Calculated properties

## methylated silica glass (SiCOH) with three Si atoms per methyl group (simulation cell Si₃₀C₁₀O₅₅H₃₀), reaction Si-O + NH3 → Si-NH2 + H-O of one molecule with one Si-O bond, at one 1.63 Å bond picked for a low transition state, with the attacked Si bonded to 4 O, and the leaving O to 2 Si at an angle of 126° to the bond
rev-vdW-DF2 on r2SCAN+rVV10 geometries results
remark: not checked against measurements; the glass is a bond-switching model
reactant complex energy with respect to the isolated molecule and the empty glass: -0.40 eV

## dried amorphous SiO₂ surface exposing strained Si sites (free OH density 1.4 nm⁻²), MoO2Cl2 adsorbed on a full inhibitor layer of (dimethylamino)trimethylsilane (bound by SiMe3(NMe2) → SiC3H9* + C2H6N*; 0.7 per nm²), 1.45 nm² cell, gas at 10 Pa
transition-state theory on r2SCAN+rVV10 results
remark: not checked against measurements; one patch of a glass that a learned potential made; the slab has a lower form; with estimated vibrations
lg θeq for molecular adsorption at 400 °C, with no reactions considered: -6.8

## SiHCH₃ adsorbed on the Si-terminated NiSi₂(111) surface
r2SCAN+rVV10//rev-vdW-DF2 results
remark: the same calculation in rev-vdW-DF2 missed its lab check
formation energy w.r.t. CH₄(g) + SiH₄(g) + H₂(g): -0.19 eV

## sapphire (alumina), Mg-vacancy pair (Mg_Al–V_O), charge 0, spin 1/2, about C1 symmetry, nucleus: Al with 5 O at 1.84 to 1.96 Å, with the most spin
PBEsol on HSE06 geometries results
remark: the isotropic part lacks core polarization
²⁷Al isotropic hyperfine coupling constant: 206 MHz
²⁷Al dipolar hyperfine coupling b (A∥ = a_iso + 2b): 15.8 MHz